Calculated properties

r2SCAN+rVV10 predicts that the removal of one surface atom as CuH(g) on clean Cu(100) surface after uptake of 3.9 H atoms/nm² (cell area 1.01 nm²) (remark: not checked against measurements; an upper bound) has a minimum removal energy over the sites sampled, any ligands coming from the surface of 4.13 eV. r2SCAN+rVV10//rev-vdW-DF2 predicts that the reaction C2H2* → 2 CH* on Ru/Si-terminated CsCl-type RuSi(110) (remark: the same calculation in rev-vdW-DF2 missed its lab check) has a forward barrier Ea,fwd, referenced to the adsorbed reactant of 1.28 eV and an ETS − E(gas-phase reactant) of -0.80 eV. harmonic transition-state theory on RPBE//rev-vdW-DF2 predicts that cyclo[CH(SiCl3)CHCHCHCH]* → cyclo[CH(SiCl2)CHCHCHCH]* + Cl* on Si-terminated tetragonal MoSi2(112) (remark: the surface itself rearranges) has a log10(k_rev/s⁻¹) at 300 °C, per site at unit coverages of -3.0. r²SCAN gives an O atom (bonded to 2 In, 1 Ga and 1 Zn; 2.68 Å from the defect) at an O vacancy (charge +2; the missing O was bonded to 1 In and 2 Ga; nearest metals In at 2.1 Å, Ga at 2.6 Å, Ga at 2.7 Å, Zn at 3.2 Å and In at 3.3 Å) in a-InGaZnO (In:Ga:Zn = 2:1:1) (remark: such values missed their lab check; a learned potential made the glass) an electric quadrupole coupling constant C_Q of the O-17 nucleus of -2.73 MHz and an asymmetry parameter η of the electric field gradient tensor of 0.21. HSE06 (partly with r2SCAN force constants) + T-matrix and Boltzmann transport gives Cr at the B position (CrB) in c-BN (q = +1, S = 2/2, without phonon–carrier scattering, n_def = 1×10²⁰ cm⁻³) (remark: the same calculation in r2SCAN missed its lab check on dopants that give free carriers; the defect's scattering is probably a little low; leaves out scattering by the defect's spin or reorientation; from a small supercell, whose images affect the defect strongly) a ⟨τph-def⁻¹⟩ at 3 THz of 0.61 ns⁻¹, a ⟨τph-def⁻¹⟩ at 4 THz of 2.9 ns⁻¹, a ⟨τph-def⁻¹⟩ at 6 THz of 100 ns⁻¹, a ⟨τph-def⁻¹⟩ at 8 THz of 340 ns⁻¹, a ⟨τph-def⁻¹⟩ at 12 THz of 77 ns⁻¹ and a ⟨τph-def⁻¹⟩ at 16 THz of 100 ns⁻¹. r2SCAN+rVV10 gives SrTiO3 perovskite (2 Ga_Ti + 1 O vacancy per 4 f.u.) (lowest arrangement found, stress-free, space group Amm2, pseudocubic axes a ≤ b ≤ c) (remark: not checked against measurements; omits the quantum motion that keeps real SrTiO3 non-polar; includes local shifts around the defects) a mean Ti polar displacement along the a axis of 0.000 angstrom, an average Ti polar off-centering along b of 0.000 angstrom, an average polar displacement of Ti along c of 0.064 angstrom and an ionic polarisation (point-charge model, formal valences) of 5.4 μC cm⁻². HSE06 ΔSCF on r2SCAN+rVV10 geometries gives an O atom (in C9H24HfN3O3; bonded to O and C, and to Hf of the surface) of the adsorbed product of the step O-Hf(NEtMe)3* + O3 → O-Hf(NEtMe)2(NMeCHMe-OOOH)* (earlier: Hf(NEtMe)4 binds at O-H and loses NEtMe as HNEtMe) on monoclinic HfO2(-111) hydroxylated to 2.3 bridged and 2.3 terminal OH groups/nm² (areal coverage of 0.76 per square nanometer) (remark: not checked against measurements; the product may have lower forms; less sure, as electrons probably drifted into a level that the hole pulls down) an O 1s core-level shift (CLS) from O bonded to O in the free O3 molecule of -3.15 eV. PBEsol predicts that a coherent epitaxial Co film on Fe(110) (remark: the same calculation in r2SCAN+rVV10 missed its lab check on wetting) has an energy per atom to add ML 1, referenced to strain-free bulk metal (negative if wetting) of -0.07 eV, a Δγ = (EML/sub − E_sub − N E_bulk)/A of -0.19 J/m², a binding energy per atom of the first monolayer relative to free atoms (positive = bound) of 5.89 eV and a ΔE_bury per atom (first ML beneath one substrate layer) of 0.08 eV.